[HSE06 at r²SCAN's lattice] ZrSiO4 (space group I41/amd), vacancy of O next to interstitial H, charge -2, C1 symmetry: length of the shortest H–Zr bond at the defect center in a supercell of 96 lattice sites with single-k-point sampling = 1.865 Å
[RPBE at r²SCAN's lattice] HfZrO4 (space group Pc), interstitial H next to interstitial H, polar orthorhombic phase, Hf and Zr in alternate (001) planes, charge -2, C1 symmetry: length of the shortest H–Zr bond at the defect center in a supercell of 96 lattice sites with single-k-point sampling = 1.907 Å, H–Zr bond distance (2nd shortest at the defect center) in a 96-site supercell with single-k-point sampling = 1.955 Å